Task: estimate the LDA result for SnMgO2 (P4/nmm).
Answer: volume 16.5 A^3/atom

Q: What does PBE+D3 give for Cu3PSb (P-6m2, hexagonal)?
A: The density of states within about 0.2 eV of the Fermi energy is 0.689 states/eV per atom.